{"formula": "tetragonal CoRh2Hf", "sg": "No. 123", "case": "neutral hafnium antisite on the cobalt site (Hf_Co), 32 atoms/cell", "xc": "PBEsol", "remark": "doubtful: it relaxed to a cell whose proportions differ from the given one's by over 8%", "density of states within about 0.4 eV of the Fermi level [states/eV per atom]": 1.007, "spin polarisation near the Fermi level [%]": -14.23, "net spin moment of the cell [μB]": 4.5, "largest spin moment on one atom [μB]": 1.133}
{"formula": "La2Pt4Ga3Si", "sg": "C222", "xc": "r2SCAN+SOC", "density of states within about 0.4 eV of the Fermi level [states/eV per atom]": 0.489}
{"formula": "2H-TaSe2", "sg": "P63/mmc", "case": "Au substituting for Ta, 1 in 8", "xc": "optB88-vdW", "remark": "doubtful: the cells may differ in a second way, such as a distortion that only some of them made, so their differences needn't come from the stated change", "density of states within about 0.4 eV of the Fermi level [states/eV per atom]": 0.469}
{"formula": "tetragonal Al6CuTa", "sg": "No. 123", "case": "neutral aluminum antisite on the tantalum site (Al_Ta), 32 atoms/cell", "xc": "HSE12s", "density of states within about 0.4 eV of the Fermi level [states/eV per atom]": 0.381}
{"formula": "TiNi4Cu", "sg": "F-43m", "case": "neutral Cu vacancy, 24-atom cell", "xc": "WC", "density of states within about 0.4 eV of the Fermi level [states/eV per atom]": 0.807}
{"formula": "trigonal Rh5Ru7", "sg": "No. 156", "xc": "HISS", "remark": "doubtful: the cells may be in different spin or electronic states, so their differences needn't come from the stated change", "density of states within about 0.4 eV of the Fermi level [states/eV per atom]": 0.774}
{"formula": "trigonal MoWTa2Se8", "sg": "No. 156", "xc": "r2SCAN+SOC", "density of states within about 0.4 eV of the Fermi level [states/eV per atom]": 0.326}
{"formula": "tetragonal GaPtLaN", "sg": "No. 129", "case": "neutral vacancy on the platinum sublattice (V_Pt), 32 atoms/cell", "xc": "OFR2", "density of states within about 0.4 eV of the Fermi level [states/eV per atom]": 0.349}
{"formula": "AuAg", "sg": "P-6m2", "xc": "r2SCAN", "density of states within about 0.4 eV of the Fermi level [states/eV per atom]": 0.270}
{"formula": "TiIrPt2", "sg": "P4/mmm", "case": "Ni substituting for Pt, 1 in 16", "xc": "PBEsol", "density of states within about 0.4 eV of the Fermi level [states/eV per atom]": 0.513}
{"formula": "URuSn", "sg": "P-62m", "xc": "LDA", "density of states within about 0.4 eV of the Fermi level [states/eV per atom]": 1.994, "spin polarisation near the Fermi level [%]": 54.76, "largest spin moment on one atom [μB]": 1.307}
{"formula": "orthorhombic Sn2CuAg5", "sg": "No. 42", "case": "zinc substitutional on silver (Zn_Ag) (site 2 of 5), sublattice concentration 1/20", "xc": "HSE06", "density of states within about 0.4 eV of the Fermi level [states/eV per atom]": 0.225}